Task: estimate the HSE06 result for TiAl3 [P63/mmc].
Answer: computed band gap 0.00 eV
Measurements on TiAl3 (phase not stated) find a band gap of 0 eV (metallic, no gap).